Calculated properties

electron-induced dipolar dissociation of gaseous Ta(OH)<sub>3</sub> into Ta(OH)<sub>2</sub>⁺ and OH⁻; B2GP-PLYP-D3(BJ)//ωB97X-D3(BJ) (remark: not checked against measurements; a ground state's spin is unsure); thermochemical threshold energy at 0 K: 10.54 eV
gas-phase dissociative ionization e⁻ + Si(iBu)F3 → SiF3 + iBu⁺ (rearranged) + 2 e⁻; PBE0-D3(BJ)//ωB97X-D3(BJ) (remark: not checked against measurements); thermochemical threshold energy at 0 K: 10.49 eV
gas-phase dissociative ionization e⁻ + SiF3(dmae) → SiF3⁺ + dmae + 2 e⁻, dmae: 2-dimethylaminoethoxo; B2GP-PLYP-D3(BJ)//ωB97X-D3(BJ) (remark: not checked against measurements); thermochemical threshold energy at 0 K: 14.73 eV
ZrCl<sub>2</sub>⁻ formation by electron attachment to gas-phase ZrFCl<sub>2</sub> with loss of a neutral fluorine atom; ωB97M-V//ωB97X-D3(BJ) (remark: not checked against measurements); thermochemical threshold energy at 0 K: 5.28 eV
the gas-phase dissociative ionization e⁻ + AlF2Cl → AlF2⁺ + Cl + 2 e⁻; ωB97M-V//ωB97X-D3(BJ) (remark: not checked against measurements); thermochemical threshold energy at 0 K: 13.62 eV
dissociative electron capture by Ir(SiH<sub>3</sub>)(CO)<sub>4</sub> in the gas phase giving Ir(CO)<sub>4</sub> + SiH<sub>3</sub>⁻; r2SCAN-D4//ωB97X-D3(BJ) (remark: not checked against measurements); thermochemical threshold energy at 0 K: 1.45 eV
the gas-phase dissociative ionization e⁻ + AcOMe → CH3C(O)OCH2⁺ + H + 2 e⁻, parent molecule: methyl acetate; PBE0-D3(BJ)//ωB97X-D3(BJ); thermochemical threshold energy at 0 K: 11.39 eV
gas-phase dissociative electron attachment e⁻ + SnCl3(NEt2) → SnCl2(NEt2)⁻ + Cl; PBE0-D3(BJ)//ωB97X-D3(BJ) (remark: not checked against measurements); thermochemical threshold energy at 0 K: 0.31 eV